DFT results

We ran hybrid DFT (HSE06) on Zn3BeSTe3 (space group R3m) and found that its ΔH_f is -0.6 eV/atom. We ran optB88-vdW on CuHg5 (space group P4/mmm) and found that its ΔH_f is 0.1 eV/atom. We ran rVV10 on GaIn4As3Sb2 (space group R3m) (remark: doubtful: it includes the strain energy of another functional's geometry) and found that its ΔH_f is -0.1 eV/atom. When Pd2Ni4ZnCd5 (space group I4/mmm) is calculated with rev-vdW-DF2 (remark: doubtful: it includes the strain energy of another functional's geometry), the ΔH_f is -0.1 eV/atom.